Simulation summary

At the DFT (r2SCAN) level, Ti$_4$TaAl$_3$ in P4/mmm shows an abs. cross section per particle volume (small sphere in water, 400–700 nm) of 14 μm²/μm³ and an abs. cross section per particle volume (small sphere in water, 700–1350 nm) of 4.2 μm²/μm³. According to DFT (r2SCAN), YAu$_3$ in Pmmn has an abs. cross section per particle volume (small sphere in water, 400–700 nm) of 26 μm²/μm³ and an abs. cross section per particle volume (small sphere in water, 700–1350 nm) of 4.7 μm²/μm³. At the r2SCAN+rVV10 level, Ba$_2$GeBiAs in P2$_1$/m shows an abs. cross section per particle volume (small sphere in water, 400–700 nm) of 12 μm²/μm³ and an abs. cross section per particle volume (small sphere in water, 700–1350 nm) of 5.2 μm²/μm³. According to DFT (r2SCAN), Ba$_2$ScIrO$_6$ in Fm-3m has an abs. cross section per particle volume (small sphere in water, 400–700 nm) of 10 μm²/μm³ and an abs. cross section per particle volume (small sphere in water, 700–1350 nm) of 1.3 μm²/μm³. At the DFT (r2SCAN) level, Pd$_8$Ga$_2$P in P4/mmm shows an abs. cross section per particle volume (small sphere in water, 400–700 nm) of 14 μm²/μm³ and an abs. cross section per particle volume (small sphere in water, 700–1350 nm) of 3.1 μm²/μm³. According to DFT (r2SCAN), Ti2Ga3Al4 in C2/m has an abs. cross section per particle volume (small sphere in water, 400–700 nm) of 8.8 μm²/μm³ and an abs. cross section per particle volume (small sphere in water, 700–1350 nm) of 3.4 μm²/μm³. According to DFT (r2SCAN), ZrNbSi in I4/mmm has an abs. cross section per particle volume (small sphere in water, 400–700 nm) of 13 μm²/μm³ and an abs. cross section per particle volume (small sphere in water, 700–1350 nm) of 4.7 μm²/μm³. At the DFT (r2SCAN) level, YNiSn in Pnma shows an abs. cross section per particle volume (small sphere in water, 400–700 nm) of 16 μm²/μm³ and an abs. cross section per particle volume (small sphere in water, 700–1350 nm) of 7.0 μm²/μm³. According to DFT (r2SCAN), SrY3Ag4 in P4/mmm has an abs. cross section per particle volume (small sphere in water, 400–700 nm) of 35 μm²/μm³ and an abs. cross section per particle volume (small sphere in water, 700–1350 nm) of 7.8 μm²/μm³. At the DFT (r2SCAN) level, La$_3$Ir$_4$Sn$_4$ in I-43m shows an abs. cross section per particle volume (small sphere in water, 400–700 nm) of 12 μm²/μm³ and an abs. cross section per particle volume (small sphere in water, 700–1350 nm) of 3.0 μm²/μm³. According to DFT (r2SCAN), Au4ZnAl2 in Pbam has an abs. cross section per particle volume (small sphere in water, 400–700 nm) of 15 μm²/μm³ and an abs. cross section per particle volume (small sphere in water, 700–1350 nm) of 4.4 μm²/μm³. According to DFT (r2SCAN), TaNbSi4 in C2/m has an abs. cross section per particle volume (small sphere in water, 400–700 nm) of 10 μm²/μm³ and an abs. cross section per particle volume (small sphere in water, 700–1350 nm) of 6.3 μm²/μm³. At the r2SCAN+rVV10 level, Sr$_3$Mg$_2$As$_4$ in C2/m shows an abs. cross section per particle volume (small sphere in water, 400–700 nm) of 3.8 μm²/μm³ and an abs. cross section per particle volume (small sphere in water, 700–1350 nm) of 0.77 μm²/μm³. According to r2SCAN+rVV10, Cs$_3$GaTe$_4$ in Imm2 has an abs. cross section per particle volume (small sphere in water, 400–700 nm) of 9.4 μm²/μm³ and an abs. cross section per particle volume (small sphere in water, 700–1350 nm) of 9.4 μm²/μm³. At the DFT (r2SCAN) level, CoPdSn4 in R-3m shows an abs. cross section per particle volume (small sphere in water, 400–700 nm) of 12 μm²/μm³ and an abs. cross section per particle volume (small sphere in water, 700–1350 nm) of 5.1 μm²/μm³. At the DFT (r2SCAN) level, Y$_3$Au$_2$Ga$_9$ in Immm shows an abs. cross section per particle volume (small sphere in water, 400–700 nm) of 11 μm²/μm³ and an abs. cross section per particle volume (small sphere in water, 700–1350 nm) of 4.2 μm²/μm³.